hybrid DFT (HSE06) run on 4H-SiC, substitutional aluminum impurity at the silicon site, 4H polytype, charge 0, spin 1/2, on the hexagonal site of Si, about C1 symmetry, nucleus: Si with 4 C at 1.86 to 1.90 Å, 4.83 Å from the atom with the most spin (remark: the cell is far too small for this state; sensitive to the k-mesh; the isotropic part lacks core polarization) finished: Si-29 contact hyperfine constant = 12.4 MHz, anisotropic ²⁹Si hyperfine constant b (A∥ = a + 2b) = -1.84 MHz
hybrid DFT (HSE06) run on free-standing 2H-WTe₂ monolayer with an adsorbed Au atom (remark: such values missed their lab check) finished: trap level E_t − E_v (0/+1) = 0.16 eV, trap depth E_c − E_t (0/+1) = 1.37 eV, (+1/0) charge transition level relative to the vacuum level = -4.84 eV, trap level E_t − E_v (-1/0) = 1.24 eV, trap depth E_c − E_t (-1/0) = 0.28 eV, (0/-1) charge transition level relative to the vacuum level = -3.75 eV
LAK on r2SCAN geometries run on low-density a-InGaZnO₄ model with ρ = 4.75 g·cm⁻³, O atom (bonded to 1 In, 1 Ga and 1 Zn; to 2 In, 1 Ga and 1 Zn without the defect; 2.36 Å from the defect) at an O vacancy (charge +2; the missing O was bonded to 2 In and 1 Zn; nearest metals In at 2.2 Å, Zn at 2.3 Å, In at 2.4 Å, Ga at 3.2 Å and In at 3.5 Å) (remark: such values missed their lab check; a learned potential made the glass; includes a lasting rearrangement of the glass) finished: NQCC C_Q for ¹⁷O = 4.66 MHz
RPBE run on C at the Mo(110)/Ru(0001) coincidence interface, 1.05 nm² of interface per solute atom, supercell with 15:16 surface cells, rotation angle 24.7°, in-plane strains in Ru of 3% and 0.9% (remark: not checked against measurements; an idealized interface, with no sites tried inside the Ru) finished: impurity segregation energy at the preferred site with respect to an interstitial position in bulk Mo (negative = exothermic) = -1.06 eV
r2SCAN+rVV10 run on wurtzite Al₀.₆₇Sc₀.₃₃N doped with 8.33% Y on the cation sites, (0001) epitaxial film, -2% biaxial strain, alloy modeled by one Al₂₈Sc₁₆Y₄N₄₈ SQS, polarization reversal of 48 formula units along the lowest path found without constraints finished: volume per cation at the transition state = 24.09 Å³, transition-state c/a ratio = 1.605, calculated E_gap (at the transition state) = 3.25 eV
transition-state theory on optB88-vdW//r2SCAN+rVV10 run on amorphous SiO₂ with 4.1 OH/nm², reaction [C2F3O2]* + Ru(EtCp)2 → EtCp* + [C2F3O2]Ru(EtCp) (Ru(EtCp)2 = bis(ethylcyclopentadienyl)ruthenium) at a full inhibitor layer of CF3COOH (bound by CF3COOH + OH* → C2O2F3* + H2O; 3.4 per nm²), cell footprint 1.45 nm², gas pressure set to 10 Pa (remark: not checked against measurements; crowded by its periodic images; from a constrained structure, not a true saddle; one patch of a glass that a learned potential made; the slab has a lower form; with estimated vibrations) finished: log10 of the site-normalised net rate (s⁻¹) at 150 °C, parallel reactions not considered = -30.7, log10 of the site-normalised net rate (s⁻¹) at 250 °C, parallel reactions not considered = -25.5, log10 of the site-normalised net rate (s⁻¹) at 350 °C, parallel reactions not considered = -21.9
DD-RSH-CAM run on ordered Hf₀.₅Zr₀.₅O₂ in P-1, substitutional bromine impurity at the oxygen site, ordered alloy, Wyckoff position 2i with 1 Hf, 2 Zr and 1 O neighbors at an average distance of 2.20 Å (remark: a lower state may be missing; the carriers may be the host's own; a charge may not be stable; this method missed its lab check) finished: trap level E_t − E_v (-1/0) = 6.20 eV, trap depth E_c − E_t (-1/0) = 0.31 eV
LC-ωPBE-D3(BJ)/SMD//B3LYP-D4 run on the aqueous cleavage of the Si-O bond of Si(OH)2-O in the ring Si(OH)2O(Si(OH)2O)2 (a cluster model of strained SiO2) by HF2⁻, 3 further explicit waters, etchant at 1 mol/L, an alternative to the lowest path found, associative path (remark: this method missed its lab check; a structure keeps a stray imaginary mode) finished: Gibbs free energy of activation ΔG‡ at 25 °C for the greatest climb from the reactants or any previously reached minimum = 52.9 kJ/mol
LDA on r2SCAN+rVV10 geometries run on shorted MFM stack of WSi₂(110)/o-ZrO₂(001) (Pca21)/WSi₂(110), 8 cation planes thick, tetragonal WSi2 strained to fit the film, abrupt single-domain model, polarization counted from cubic fluorite (remark: not checked against measurements; the electrode is strained by up to 7.2%) finished: electric field in the film perpendicular to the interfaces (positive in the polarisation direction) = 3.5 MV/cm
DFT (PBEsol) run on GaAs (gallium arsenide), hydrogen at an interstitial site, at the energy minimum of the migration path (remark: the same calculation in r2SCAN missed its lab check) finished: defect relaxation volume in charge state +1 at E_F = E_VBM = 13.3 Å³, relaxation volume in charge state +1 with the Fermi level at the conduction band minimum = 30.4 Å³
hybrid DFT (HSE06) run on polar o-ZrO₂ with 18.8% of the cations replaced by Y and 4.69% of the O sites left vacant as compensation, cell and ions relaxed to zero stress, single Zr₂₆Y₆O₆₁ SQS cell, single-domain state, 1 along the long axis, 3 along P measured from the fluorite phase (remark: not checked against measurements; the polar phase is strongly distorted; a more distorted form of the stress-free polar phase is lower) finished: elastic tensor component C11 = 299 GPa, elastic tensor component C22 = 378 GPa, elastic tensor component C33 = 383 GPa, elastic tensor component C23 = 126 GPa, elastic tensor component C13 = 90 GPa, elastic tensor component C12 = 116 GPa
optB88-vdW//rev-vdW-DF2 run on CH₂CNH on δ-Ni₂Si(100), Ni-terminated, in the b < a < c axis setting (remark: the same calculation in rev-vdW-DF2 missed its lab check) finished: energy of adsorption (negative = exothermic) = -1.96 eV, formation energy (gas-phase references: CH₄, NH₃, H₂) = 2.27 eV